DFT results

Task: estimate the PET-OMat-S (machine-learned potential) result for a (101)-oriented PtAu₅Ag₄ surface (P4/mmm, No. 123) (11.3 Å thick).
Answer: surface formation energy 1.0 J/m2

Task: estimate the BEEF-vdW result for a (112̄0)-oriented SrRhO₆I surface (P312, No. 149) (5.2 Å thick).
Answer: E_vac − E_VBM 5.8 eV